Simulation summary

Within r2SCAN, Si3Ge (P-4m2) with Al on 1.56% of the Ge sites (1.9×10²⁰ cm⁻³) (ordered alloy, periodic array of neutral dopants, at the undoped r2SCAN lattice, no spin-orbit coupling) (remark: the same calculation in HSE06 missed its lab check) is found to have a hole optical mass of 0.322 mₑ and an unscreened plasma frequency of 0.899 eV.
indium-doped Si₃Ge (P-4m2) with [In_Ge] = 1.5×10²¹ cm⁻³ (12.5% of that sublattice) (ordered alloy, periodic array of neutral dopants, at the undoped r2SCAN lattice, no spin-orbit coupling) was studied in LAK on r2SCAN geometries (remark: the same calculation in HSE06 missed its lab check; the mass is rough, as the band is strongly mixed), where its hole optical mass equals 0.398 mₑ and its unscreened plasma frequency equals 2.28 eV.
SiGe (F-43m) with Tl replacing 3.12% of the Si atoms (7.3×10²⁰ cm⁻³) (ordered alloy, periodic array of neutral dopants, at the undoped r2SCAN lattice, no spin-orbit coupling) was studied in r2SCAN (remark: the same calculation in HSE06 missed its lab check), where its hole optical mass equals 0.328 mₑ and its unscreened plasma frequency equals 1.75 eV.
Within LAK on r2SCAN+rVV10 geometries, 2H-WS2 (P63/mmc) with Ta on 3.12% of the W sites (5.7×10²⁰ cm⁻³) (bulk layered crystal, periodic array of neutral dopants, at the undoped r2SCAN+rVV10 lattice, no spin-orbit coupling) (remark: the same calculation in HSE06 missed its lab check) is found to have a hole optical mass of 0.758 mₑ and an unscreened plasma frequency of 1.02 eV.